{"compound": "diamond cubic Si", "space_group": "Fd-3m", "system": "Au on Si's site next to Sb on Si's site, net spin 1 μB at charge +1 and 2 μB at charge 0", "method": "DD-r²SCAN", "remark": "the spin is unsure; such barriers missed their lab check, and real ones can be far lower", "Marcus capture barrier (electron capture at charge +1) [eV]": 1.45, "Marcus capture barrier (hole capture at charge 0) [eV]": 0.06}